Within r2SCAN+rVV10, the (103) surface of CuHg2BSe4 (I-4) is found to have an E_surf of 0.5 J m-2.

Bi2NiO6 (P42/mnm) (gap: HSE06, wavelength: 279, period: 112, width: 34, height: 169) was studied in Meep, on r2SCAN+U with the gap of HSE06, where its wire-grid polarisation extinction ratio for 279 nm light equals 18.9 dB and its transmission of the wire grid at 279 nm equals 53 %.

La2Sn2O7 (Fd-3m) was studied in HSE, where its a-axis lattice thermal conductivity at 300 K (BTE, HSE06) equals 6.46 W/mK, its κ_ph,b (300 K, HSE06 BTE) equals 6.46 W/mK, its κ_L along c at 300 K (HSE06, phonon BTE) equals 6.46 W/mK, its phonon MFP at 50% of cumulative κ_L at 300 K from the HSE06 Boltzmann transport equation equals 116.2 nm, its average lattice thermal conductivity without isotope scattering at 300 K from the Boltzmann transport equation using HSE06 equals 6.48 W/mK and its fraction of the scattering of heat-carrying phonons arising from four-phonon (4ph) processes in an HSE06 Boltzmann transport calculation at 300 K equals 7.2 %.

Within HSEsol, Sr2MgP2 (Cmc21) is found to have an electronic contribution to the dielectric constant of 6.81, a lowest optical phonon frequency ω_opt(Γ) of 87 1/cm and a highest optical phonon frequency for q → 0 including the nonanalytic term of 379 1/cm.